Calculated properties

| Compound | Case | Theory | Remark | Quadrupole coupling C_Q of ¹¹⁵In [MHz] | Field-gradient asymmetry η |
|---|---|---|---|---|---|
| low-density amorphous InGaZnO4 (5.53 g/cm³) | In atom (bonded to 6 O at 2.08 to 2.55 Å), pristine, quenched model 8 | r2SCAN | such values missed their lab check, which had only other elements; a learned potential made the glass | -188 | 0.42 |